Simulation summary

formula, space group, system, theory, remark, mean electron mass [m_e], experimental value
NbY3O7, "Pnma, No. 62", -, DFT (LDA), doubtful, 2.22, -
CdS (cadmium sulphide), "P6_3mc, No. 186", -, vdW-DF-C09, -, 0.12, CdS (phase not stated): electron mass 0.2 m_e (isotropic)
CsB3S5, P1, "+3% uniaxial strain along [100], other dimensions held", DFT-r2SCAN, -, 1.19, -
BaMoO4 (barium molybdate), "I4_1/amd, No. 141", -, r2SCAN-L, -, 1.19, -
CdAl2O4 (cadmium aluminate), "P-42m, No. 111", -, TM, -, 0.34, -
GeF4, C2/c, -, rVV10, -, 0.71, -
HfMgF6, "P-31c, No. 163", -, DFT-r2SCAN, -, 4.60, -
ZnSnPb2S4, "Pm, No. 6", external pressure of 8 GPa, DFT-HSE06, -, 0.38, -
MgCd3Hf4N8, C2, -, DFT-r2SCAN, -, 0.48, -
CH3Cl, "P2_1/c, No. 14", external pressure of 2 GPa, rev-vdW-DF2, -, 1.28, -
AgC6F5 (pentafluorophenylsilver), "Cmcm, No. 63", [001]–[100] shear strain: +3.38%, GLLB-SC, -, 1.66, -
In2ZnGeO6, "R3, No. 146", -, DFT-r2SCAN, -, 0.21, -
Ga3Se2S, "P3m1, No. 156", ε_biax = +1.5% in the (0001) plane, TASK, -, 0.30, -
GaInCu2S4, "I-42m, No. 121", external pressure of 3 GPa, mBJ, -, 0.24, -
Mg3S2Se, R3m, -, DFT-PBEsol, -, 0.23, -
BaIn2CaCl6, "R3, No. 146", at the lattice parameters of CaIn2PbCl6, DFT-PBEsol, -, 1.02, -
Sn2SSe, Pmc21, -, DFT (LDA), -, 0.23, -
SbVO4, "I4_1/a, No. 88", -, DFT-r2SCAN, -, 0.89, -
C3H5N3O8, "Cmc2_1, No. 36", -, HSE06+D3(BJ), doubtful, 6.00, -
CSe2 (carbon diselenide), "Pa-3, No. 205", -, GLLB-SC, -, 1.84, -
Cd2Zn2S3Se, "Pmm2, No. 25", -, DFT-PBEsol, -, 0.12, -
KRb3Li4Te4, I4mm, -1.5% biaxial strain in the (001) plane, N12, -, 0.23, -
PtHf2Se6, "R-3, No. 148", -, rev-vdW-DF2, -, 0.55, -
LiS (lithium disulfide), "P6_3/mmc, No. 194", ε_biax = +4.5% in the (0001) plane, MS-PBEl, -, 0.67, -